Simulation summary

Al₁₄ZnSi in Amm2 by r²SCAN → absorption cross section per particle volume (C_abs/V) for a small sphere immersed in water, 400 to 700 nm 2.3 μm²/μm³, absorption cross section per particle volume (C_abs/V) for a small sphere immersed in water, 700 to 1350 nm 0.69 μm²/μm³
VK₃O₃Se in P2₁/m by r²SCAN → electron occupation of the 4p subshell per selenium atom 5.0, occupied Se 4p band centre relative to the VBM -0.76 eV
VNaK₂F₆ in R3̄m by r2SCAN+U → avg. spin mag. moment per V (own + induced) 2 Bohr magnetons
α-CoC₄N₆ by r²SCAN → shear elastic modulus 11.8 GPa, Young modulus 29.3 GPa, Poisson's ratio (μ) 0.24, mass density 2.02 g/cm^3, bulk modulus (K) 8.1 GPa, universal elastic anisotropy index 12